crystal	case	functional	¹¹⁵In nuclear quadrupole coupling constant [MHz]	Voronoi spin population of the atom [electrons]
cubic indium(III) oxide	Mo_In center, charge +2, spin 1/2, on the In site with 6 O at a mean 2.19 Å, about C2 symmetry, nucleus: In with 6 O at 2.10 to 2.30 Å, 3.87 Å from the atom with the most spin, mean of 2 alike	DD-PBE0 on HSE06 geometries	-163	0.001